PET-MAD-S 1.6+D3(BJ) (machine-learned potential) predicts that Hf<sub>3</sub>ZrO<sub>8</sub> (space group #111) (-2.4% biaxial strain in the (001) plane) has an energy relative to the unstrained structure of 25.03 meV per atom and a mean in-plane stress (negative in compression) of -15.61 GPa.
SevenNet-0 (machine-learned potential) gives MoWAl2N4 (space group P3m1) (-0.75% uniaxial strain along [0001]) an energy relative to the unstrained structure of 0.548 meV per atom and a uniaxial stress σ (positive in tension) of -1.988 GPa.